{"formula": "Li₂Ni₃Zn₄", "sg": "P3̄m1, trigonal", "xc": "r²SCAN", "E_form [eV per atom]": -0.19}